With PBEsol, we obtain for a neutral Zr vacancy (site 1 of 2) in Zr4InTe8 (R-3m) (26-atom cell) a DOS within ~0.4 eV of E_F of 0.402 states/eV per atom.